Simulation summary

With r2SCAN, we obtain for a neutral O monovacancy (next to 2 Mg and 4 Zn) in orthorhombic ordered Mg0.375Cd0.375Zn0.25O in No. 38 (32-site supercell, all Δμ = 0 relative to the elemental phases) (remark: doubtful: it includes the strain energy of another functional's geometry) an energy of formation of 5.3 eV.

Calculations on hexagonal CrRhAs (10-10) in No. 189 (film 16.6 angstroms in thickness) with PBEsol (remark: not the ground state) yield a DOS within ~0.2 eV of EF of 0.867 states/eV per atom, a spin polarization near the Fermi level of 37.69 % and a largest local spin magnetic moment μ_spin of 3.320 μB.

Calculations on a neutral Al antisite on the Nb site (8-fold site) in tetragonal Nb5Cr4Al in No. 123 (40-site supercell, all Δμ = 0 relative to the elemental phases) with PBEsol yield an energy of formation of 0.4 eV.

Calculations on cubic LiPd2 in No. 227 with r2SCAN yield a DOS within ~0.4 eV of EF of 0.425 states/eV per atom.

Calculations on the (001) surface of HfTi2Sb in Cmcm (7.8 Å film) with r2SCAN+D3(BJ)-ATM yield a vacuum work function of 4.0 eV.

Calculations on I incorporated on the Br sublattice in rhombohedral RhTe6Br3 in No. 167 (1 out of 12) with HSE06+D3(BJ) (remark: doubtful: it includes the strain energy of another functional's geometry) yield an energy of substitution of 0.2 eV.

Calculations on triclinic Ag5Au3O8 in No. 2 with r2SCAN yield a volume of 15 A^3/atom.

Calculations on a neutral N monovacancy in epsilon-Ti2N in No. 136 (titanium-rich, 24 atoms/cell) with revTPSS (remark: doubtful: it includes the strain energy of another functional's geometry) yield an energy of formation of 0.3 eV.

With PBEsol, we obtain for Cr incorporated on the Mn sublattice in triclinic KMnCl3 in No. 2 (1 out of 6) a net spin magnetic moment per cell of 1 μB and a largest local spin magnetic moment μ_spin of 4.160 μB.

Calculations on monoclinic ordered Tl2Zn0.5Hg0.5SnS4 in No. 3 with SCAN+rVV10 (remark: doubtful: it includes the strain energy of another functional's geometry) yield a Tl2HgSnS4–Tl2ZnSnS4 mixing energy (C2 endmembers as reference) of 17.54 meV/atom.

With PBEsol, we obtain for the (100) surface of In5N2P2Sb in I-4m2 (7.8 Å film) a calculated band gap of 0.0 eV.

Calculations on a neutral Si monovacancy (site 2 of 6) in monoclinic ordered Sn0.4Si0.6 in No. 8 (silicon-rich, 30 atoms/cell) with r2SCAN (remark: doubtful: a label or description may not fit the structure that was computed) yield an energy of formation of 1.5 eV.